{"formula": "trigonal Zn2MgS3", "sg": "P3m1, No. 156", "xc": "WC", "calculated direct gap E_g,dir [eV]": 2.184}
{"formula": "tetragonal Ga4PtIr3", "sg": "P4/mmm, No. 123", "xc": "optB88-vdW", "remark": "doubtful: it includes the strain energy of another functional's geometry", "formation energy per atom [eV atom⁻¹]": -0.32}
{"formula": "orthorhombic HgSe", "sg": "Pnma, No. 62", "xc": "r²SCANh", "calculated direct gap E_g,dir [eV]": 0.907, "experimental value": "HgSe (F-43m): band gap = 0.0 eV (zero-gap material)"}
{"formula": "trigonal Sr2CN2F2", "sg": "P-3m1, No. 164", "case": "under uniaxial strain of +0.5% in the [1-100] direction", "xc": "GGA-PBEsol", "atomic volume [Å³/atom]": 16.5}
{"formula": "monoclinic Ru2Nb2CN", "sg": "Pm, No. 6", "xc": "PET-OMat-S (machine-learned potential)", "formation energy per atom [eV atom⁻¹]": -0.16}
{"formula": "tetragonal RuScLa", "sg": "P4/nmm, No. 129", "xc": "r²SCAN", "remark": "doubtful", "phonon-limited basal-plane resistivity at room temperature [μΩ cm]": 49.23, "e-ph resistivity at room temperature (I ∥ c) [μΩ cm]": 65.10, "λ_e-ph": 0.392, "electron mean free path at room temperature [nm]": 4.198}
{"formula": "PdAg", "sg": "Pmmn", "xc": "GGA-PBEsol", "ρ [g/cm³]": 11.45, "average nearest-neighbor distance [angstrom]": 2.756, "a [angstrom]": 2.806, "unit cell dimension b [angstrom]": 4.604, "lattice parameter c [angstrom]": 4.814, "average nearest-neighbor distance at the 12-coordinate Pd site [angstrom]": 2.799}
{"formula": "cubic Pb2CsFrF6", "sg": "Fm-3m, No. 225", "case": "under biaxial strain of -0.8% in the (111) plane", "xc": "HSE", "lowest optical phonon frequency at Γ (imaginary shown as negative) [1/cm]": -59.27}